Calculated properties

r²SCAN predicts that In2BaP2 (R-3m) has an elastic constant C13 of 29.90 GPa, an elastic constant C33 of 105.3 GPa, an elastic constant C44 of 34.35 GPa, a Poisson's ratio (Hill average) of 0.234, a longitudinal speed of sound in a polycrystal of 4.418 km/s and a transverse speed of sound in a polycrystal of 2.602 km/s.
PET-OMat-S (machine-learned potential) gives MgSnBi2 (I-42d) a bulk modulus of 30 GPa.
r²SCAN predicts that Ta2CuAl5 (P4/mmm) (on the lattice of Mo2CuAl5) has a phonon-limited resistivity at 300 K of 59.2 μΩ cm.
GGA-PBEsol gives SnMo2C (P-6m2) a resistivity times mean free path, ρλ (mean over directions) of 7.845 10⁻¹⁶ Ω m², a resistivity times mean free path, ρλ (in the basal plane) of 6.672 10⁻¹⁶ Ω m², a resistivity times mean free path, ρλ (along c) of 12.10 10⁻¹⁶ Ω m², a Poisson's ratio (Hill average) of 0.291, a longitudinal speed of sound in a polycrystal of 6.049 km/s and a transverse speed of sound in a polycrystal of 3.282 km/s.
OFR2 gives CuRhTe4 (P2/m) (at 2 GPa) a calculated band gap of 0.00 eV.
r²SCAN gives LuGeBi (Cmcm) a lowest optical phonon at the zone centre (negative if imaginary) of 49.30 cm⁻¹.
PBEsol+D3(BJ) predicts that MgKRbH4 (I4mm) (at 15 GPa) has a calculated smallest direct gap of 4.007 eV.
GFN1-xTB (tight binding) predicts that ordered Ga0.75Al0.25As0.75Sb0.25 (R3m) (+1.2% shear strain between [0001] and [1-100]) has an energy relative to the unstrained cell of -0.530 meV/atom and a shear stress of -0.017 GPa.
HSE gives Mg2Zn5S7 (R3m) an energy of formation of -1.14 eV/atom.
r²SCAN gives Na2Al2SSe3 (C2) a static permittivity of 7.5.
Experimentally, unstrained KF (Fm-3m) has a band gap of 11.0 eV. HSE gives B1 KF (+1.6% biaxial strain in the (111) plane) a calculated smallest direct gap of 7.967 eV, an energy relative to the unstrained cell of 1.322 meV/atom and a mean in-plane stress, positive in tension of 0.807 GPa.
PBEsol+DMFT predicts that tetrataenite (FeNi) (+1.5% biaxial strain in the (110) plane, other dimensions held) has a calculated band gap of 0.00 eV.
r²SCAN gives CuPtWTi (Pmmm) a phonon-limited resistivity at 300 K of 15.8 μΩ cm.
HSE12 predicts that In2SnGeAs2 (P1) has a calculated band gap of 0.00 eV.
GGA-PBEsol gives CdMg2Se3 (Cmc21) an energy of formation of -1.00 eV/atom.
r²SCAN gives ZrPbSc2O6 (R3) an energy of formation of -3.22 eV/atom.